DFT results

r²SCAN run on calcium thioaluminate (CaAl₂S₄) (Fddd) finished: frequency of the most intense infrared-active mode = 458 cm^-1, integrated intensity of the strongest infrared band = 780 km/mol per formula unit, ΣI_IR/V (all modes) = 21.37 km/mol per Å³, strongest IR peak intensity normalized to the sum of all IR intensities = 24 %, maximum phonon frequency ω_max at the Gamma point (no NAC) = 530 cm^-1